Simulation summary

r2SCAN+rVV10 predicts that Bi2ThB2O8 (R-3m) has a min ω_opt(Γ) of -116 cm-1 and a max. Gamma-point phonon frequency (incl. LO/TO splitting) of 1099 cm-1.
r²SCAN predicts that SrCaAl4Se8 (P422) has a mass density of 3.93 g cm⁻³, an E_compound − E_competing phases of 24 meV per atom and a crystal binding energy relative to isolated atoms of 4.17 eV/atom.